DFT results

Crystal, Symmetry, Case, Theory, Remark, Result
C15 ScIr2 (100), Fd-3m, "top layer a half-occupied layer of Sc, then 2 Ir", r²SCAN, -, work function Φ 4.28 eV
beta-Si3N4, P63/m, complex of hafnium replacing silicon and a silicon-site vacancy (Hf_Si–V_Si), PBE0, Hf_Si–v_Si(0) can rearrange into a lower defect; the host may rearrange around Hf_Si–v_Si(0); the host may rearrange around Hf_Si–v_Si(-1); Hf_Si–v_Si can rearrange into a lower defect, E(0/1-) - E_VBM 1.88 eV
Ba3Lu4O9, R32, "fluorine replacing oxygen (F_O), site 18f at 0.01 0.46 0.44", HSE, "The perfect crystal gains by a distortion that a defect or a carrier set off in another calculation, so it is probably unstable at 0 K, and these numbers are for the undistorted form", E(1+/0) - E_VBM 4.22 eV; E_CBM - E(1+/0) 0.48 eV
HfZrO4, Pc, "vacancy of Zr next to interstitial H, an ordered alloy", HSE, the host may rearrange around v_Zr–H_i(+2); a lower state of v_Zr–H_i(+2) may be missing; v_Zr(0) can rearrange into a lower defect; the host may rearrange around v_Zr(0); v_Zr can rearrange into a lower defect, pair binding energy for V_Zr^{0} + H_i^{1+} + h⁺ → (V_Zr-H_i)^{2+} (positive = bound) 1.58 eV
C16H14CuIN2S3, P-1, "hydrogen-site vacancy (V_H), site 2i at 0.18 0.92 0.2, in equilibrium with the phases into which the crystal would decompose", r2SCAN+rVV10 with HSE06 band edges, further charges may be stable, formation energy ΔE_f with the Fermi level at the center of the bandgap 2.36 eV
FeSe2, Pa-3, excess electron self-trapped as a small polaron, r²SCAN, no self-trapped carrier was found, trapping energy 0.00 eV
BaZnP2O7, P-1, barium-site vacancy (V_Ba), HSE, further charges may be stable, E(1+/0) - E_VBM 0.39 eV; E_CBM - E(1+/0) 6.12 eV; E(0/2-) - E_VBM 1.33 eV; E_CBM - E(0/2-) 5.18 eV
Ba4HfRu3O12, R-3m, "(01-12) surface, ending in BaO over BaO2", r²SCAN, -, half the trace of the surface stress tensor (tensile positive) 0.8 N/m
SrSiO3, P-1, "carbon replacing oxygen (C_O), site 2i at 0.44 0.69 0.86", r2SCAN with HSE06 band edges, -, no. of unpaired e⁻ (charge -2) 0.00
MgBeTe2 (110), I-42d, "top layer Te, then MgBe", r2SCAN+rVV10, -, half the trace of the surface stress tensor (tensile positive) 0.3 N/m
BaAl(BO3)F2, P-62c, "Al and B on each other's sites, charge: 0", r²SCAN, -, ΔE for site exchange of a nearby atom pair 2.34 eV
HgZnTe2, P-4m2, fluorine replacing tellurium (F_Te), r2SCAN+rVV10 with HSE06 band edges, -, E(1+/1-) - E_VBM 0.48 eV; E_CBM - E(1+/1-) 0.49 eV